a-ZrO2/a-Al2O3 stack, Al atom (bonded to 1 H at 1.61 Å and 4 O at 1.79 to 1.96 Å; bonded to the added H; 1.1 Å into the amorphous Al2O3 from the interface) at interstitial H (charge -1; 2.0 Å into the amorphous Al2O3 from the interface) in a stack
functional: HSE06
remark: one small model of the interface; includes a wider rearrangement of the stack
ground-state Al partial charge from intrinsic atomic orbitals: 1.11 e

aqueous oxidation of the Si-Si bond of SiH(OSiH3)2-SiH3 (a cluster model of silicon's native oxide) by HO2⁻, 3 further explicit waters, etchant at 1 mol/L, multistep oxidation
functional: LC-ωPBE-D3(BJ)/SMD//B3LYP-D4
remark: this method missed its lab check
overall free-energy barrier ΔG‡ (25 °C, largest climb from the reactants or any earlier minimum): 51.0 kJ mol⁻¹
log₁₀(k_TST/s⁻¹) per bond (25 °C, [etchant] = 1 M): 3.9